Calculated properties

At the r2SCAN meta-GGA level, Mo2ZrN3 (No. 182) ((11-20) in-plane biaxial strain of +2.4%, no out-of-plane cell relaxation) shows a density of states within about 0.4 eV of the Fermi level of 0.403 states/eV per atom. At the GGA-PBE level, Nb2TaC3 (No. 8) shows a density of states within about 0.4 eV of the Fermi level of 0.437 states/eV per atom.